DFT results

## beta-trisilicon tetranitride, P_Si, charge 0, spin 1/2, about C1 symmetry, nucleus: Si with 4 N at 1.73 to 1.79 Å, 2.59 Å from the atom with the most spin
PBEsol on HSE06 geometries results
remark: this charge is never the stable one; the isotropic part lacks core polarization
²⁹Si Fermi contact term: -6.38 MHz
b(²⁹Si) (A∥ = a + 2b): -8.99 MHz

## elemental silicon, In_Si–Oᵢ center, charge 0, spin 1/2, about Cs symmetry, nucleus: Si with 1 O at 1.64 Å and 3 Si at 2.33 to 2.35 Å, 3.18 Å from the atom with the most spin
PBEsol on HSE06 geometries results
remark: the isotropic part lacks core polarization
²⁹Si Fermi contact term: -16.2 MHz
b(²⁹Si) (A∥ = a + 2b): -1.85 MHz

## 4H-carborundum [P6₃mc], B_C–Oᵢ center, 4H polytype, charge 0, spin 1/2, on the hexagonal site of C, about Cs symmetry, nucleus: Si with 1 O at 1.85 Å, 3 C at 1.86 to 1.91 Å and 1 B at 2.09 Å, 2.09 Å from the atom with the most spin
HSE06 results
remark: this charge is never the stable one; the isotropic part lacks core polarization
²⁹Si Fermi contact term: -56.1 MHz
b(²⁹Si) (A∥ = a + 2b): -18.2 MHz

## sinoite (disilicon dinitride oxide), V_O–V_O center, charge +1, spin 1/2, about Cs symmetry, nucleus: Si with 1 O at 1.63 Å and 3 N at 1.72 to 1.75 Å, 2.99 Å from the atom with the most spin, mean of 2 alike
PBEsol on HSE06 geometries results
remark: this charge is never the stable one; the isotropic part lacks core polarization
²⁹Si Fermi contact term: -7.85 MHz
b(²⁹Si) (A∥ = a + 2b): -0.87 MHz

## zinc blende GeSi [F4̄3m], Siᵢ, an ordered alloy, charge -1, spin 1/2, about C1 symmetry, nucleus: Si with 4 Si at 2.35 to 2.46 Å and 1 Ge at 2.53 Å, part of the defect, 2.53 Å from the atom with the most spin
r2SCAN on HSE06 geometries results
remark: the state is in doubt; probably depends on the cell's size; the isotropic part lacks core polarization
²⁹Si Fermi contact term: 26.6 MHz
b(²⁹Si) (A∥ = a + 2b): 0.90 MHz

## α-quartz SiO2 [P3221], C on O's site, charge -1, spin 1/2, about C1 symmetry, nucleus: Si with 3 O at 1.64 to 1.65 Å and 1 C at 1.74 Å, 1.74 Å from the atom with the most spin
DD-PBE0 on HSE06 geometries results
remark: the isotropic part lacks core polarization
²⁹Si Fermi contact term: 51.8 MHz
b(²⁹Si) (A∥ = a + 2b): -3.62 MHz

## tetragonal hafnium orthosilicate [I4₁/amd], F_O, charge 0, spin 1/2, about Cs symmetry, nucleus: Si with 4 O at 1.64 to 1.66 Å and 1 Si at 2.66 Å, 2.66 Å from the atom with the most spin
DD-PBE0 on HSE06 geometries results
remark: this charge is never the stable one; the isotropic part lacks core polarization
²⁹Si Fermi contact term: 1.04 MHz
b(²⁹Si) (A∥ = a + 2b): -7.32 MHz